First-principles data

V2AlC MAX phase in P63/mmc, r2SCAN structure | DFT-HSE06 | average carrier speed at the Fermi level: 4.87 ×10⁵ m/s
gaseous IrCp(N2), name: (cyclopentadienyl)(dinitrogen)iridium | B2GP-PLYP-D3(BJ)//ωB97X-D3(BJ) (remark: not checked against measurements) | vertical IP: 6.77 eV | adiabatic ionization potential: 6.62 eV | vertical electron affinity: 1.22 eV | adiabatic EA: 1.54 eV | vertical electron detachment energy of the anion: 1.65 eV
amorphous In-Ga-Zn-O (In:Ga:Zn = 1:1:4), O atom (bonded to 1 Ga and 2 Zn; 1.72 Å from the defect) at interstitial H (charge +1; as a hydroxyl; nearest metals Ga at 2.5 Å, Zn at 2.5 Å, Zn at 2.5 Å, Zn at 2.6 Å and Zn at 2.9 Å) | DFT-r2SCAN (remark: not checked against measurements; a learned potential made the glass; without the cell's charged background, about 0.2 eV higher per unit of positive charge; with the core hole its sign may differ) | O 1s BE shift (initial state only) vs. mean O BE of the defect-free film: 0.31 eV | O 1s binding energy shift in the initial-state approximation, relative to the same atom without the defect: 0.52 eV
diamond cubic Si in Fd-3m, interstitial vanadium (V, which isn't a vacancy), charge +2, spin 3/2, about Td symmetry, nucleus: Si with 4 Si at 2.34 to 2.35 Å, 4.82 Å from the atom with the most spin, mean of 4 alike | DFT-HSE06 | Voronoi atomic spin population ρ: 0.016 electrons | spin-up minus spin-down s occupation in the atom's PAW sphere: 0.002 electrons | p-orbital spin population in the atom's PAW sphere: 0.005 electrons | integrated d spin density inside the atomic PAW sphere: 0.001 electrons
the reaction CH3NH2* → CH3NH* + H* on Si-terminated Mo3Si(110) | harmonic transition-state theory on RPBE//rev-vdW-DF2 | log10 of the forward rate constant in s⁻¹ at 200 °C: 0.7 | log10 of the forward rate constant in s⁻¹ at 300 °C: 2.9 | log10 of the forward rate constant in s⁻¹ at 400 °C: 4.5 | log10 of the backward rate constant in site⁻¹ s⁻¹ at 300 °C and unit coverages: 4.6 | log10 of the reactive sticking probability at 300 °C: -9.4
a-InGaZnO4 obtained at a quenching rate of 270 K ps⁻¹, In atom (bonded to 5 O and 1 H; to 5 O without the defect; 1.98 Å from the defect) at interstitial H (charge -1; as H on metal; nearest metals Zn at 1.7 Å, In at 2.0 Å, Zn at 2.1 Å, Ga at 2.7 Å and Ga at 3.4 Å) | DFT-r2SCAN (remark: such values missed their lab check, which had only other elements; a learned potential made the glass; usually not the lowest form at this charge) | ¹¹⁵In nuclear quadrupole coupling constant (C_Q): -112 MHz | electric field gradient asymmetry parameter: 0.78
fcc iridium, orientation-averaged, single crystal, diffuse surface scattering (p = 0) | r2SCAN + a Boltzmann size-effect model (remark: not checked against measurements) | resistivity of a 5 nm wide square wire at 295 K: 11.9 μΩ cm | resistivity of a 10 nm wide square wire at 295 K: 8.22 μΩ cm | resistivity of a 20 nm wide square wire at 295 K: 6.35 μΩ cm | resistivity of a 50 nm wide square wire at 295 K: 5.29 μΩ cm
α-quartz silica in P3_221, #154, B_Si-V_O complex, charge 0, spin 1/2, about C1 symmetry, nucleus: O with 1 B at 1.36 Å and 1 Si at 1.62 Å, 3.55 Å from the atom with the most spin | DFT-HSE06 | isotropic hyperfine interaction with the oxygen-17 nucleus: -6.70 MHz | anisotropic ¹⁷O hyperfine coupling constant b (A∥ = a + 2b): -1.52 MHz | nuclear quadrupole coupling constant of ¹⁷O: -5.85 MHz | asymmetry parameter η: 0.39 | Voronoi atomic spin population ρ: 0.016 electrons | spin-up minus spin-down s occupation in the atom's PAW sphere: 0.001 electrons
isolated neutral B–Sc atom pair, lowest state found, referenced to the free atoms | scalar-relativistic CCSD(T) (remark: not checked against measurements) | pair potential V(r) at r = 0.1 Å: 7852.0 eV | pair potential V(r) at r = 0.125 Å: 5528.1 eV | pair potential V(r) at r = 0.15 Å: 4096.0 eV | pair potential V(r) at r = 0.2 Å: 2453.5 eV | pair potential V(r) at r = 0.25 Å: 1560.9 eV | pair potential V(r) at r = 0.3 Å: 1035.6 eV
an isolated pair of neutral V and Ag atoms, lowest electronic state found, spin-unrestricted | scalar-relativistic r2SCAN | expectation value of the S² operator with the atoms 0.25 Å apart: 2.00 | expectation value of the S² operator with the atoms 0.3 Å apart: 0.00 | expectation value of the S² operator with the atoms 0.35 Å apart: 0.00 | expectation value of the S² operator with the atoms 0.4 Å apart: 2.00 | expectation value of the S² operator with the atoms 0.45 Å apart: 2.02 | expectation value of the S² operator with the atoms 0.5 Å apart: 2.02
CF3 on unpassivated, bare Ru(0001), 0.99 intact molecules per nm² | vdW-DF2 | shortest C-Ru bond length between adsorbate and surface: 2.15 Å
the aqueous cleavage of the P-O bond of PO(OH)2-OPO(OH)2 (a cluster model of phosphosilicate glass) by water, 3 further explicit waters, in pure water, direct path with no adduct | ωB97M-V/C-PCM//B3LYP-D4 (remark: this method missed its lab check; the change with temperature is unreliable) | log10 of the per-bond transition state theory rate in s⁻¹ at 80 °C in pure H2O: -3.3 | log10 of the per-bond transition state theory rate in s⁻¹ at 160 °C in pure H2O: -0.3
KTaO3 (perovskite), (001) film at +3% biaxial strain, space group Amm2 | DFT (LDA) (remark: not checked against measurements) | computed electronic band gap: 2.44 eV
a-Si3N4 slab terminated by NH2 (4.3 nm⁻²) and NH (4.3 nm⁻²), reaction imidazole → N2C3H3* + H* (by N-H scission, opening one of the surface's Si-N bonds), A = 1.16 nm² per cell | optB88-vdW//r2SCAN+rVV10 (remark: not checked against measurements; its edge-sharing tetrahedra may be unusually reactive; one patch of a glass that a learned potential made; the slab has a lower form) | adsorbed-product state energy with respect to the isolated reactants (with annealing of the surface): -0.78 eV
corundum (aluminum oxide), point defect Au_i, μ_tot(q = 0) = 1 μB, μ_tot(q = -1) = 0 μB | HISS (remark: one charge is never the lowest (negative U); such values missed their lab check) | vertical luminescence energy for conduction-band electron capture, initial defect charge 0: 1.64 eV | vertical photoionization energy for electron emission from charge state -1: 5.16 eV | E_em^vert (h⁺ capture, initial q = -1): 4.28 eV | vertical hole photoionization energy of the defect in charge state 0: 7.80 eV
an isolated pair of neutral Ga and Rh atoms, lowest electronic state found, relative to the separate atoms | scalar-relativistic r2SCAN (remark: not checked against measurements) | pair potential V(r) at r = 1.3 Å: 34.75 eV | pair potential V(r) at r = 1.4 Å: 20.30 eV | pair potential V(r) at r = 1.5 Å: 11.17 eV | pair potential V(r) at r = 1.6 Å: 5.427 eV | pair potential V(r) at r = 1.8 Å: -0.334 eV | pair potential V(r) at r = 2 Å: -2.277 eV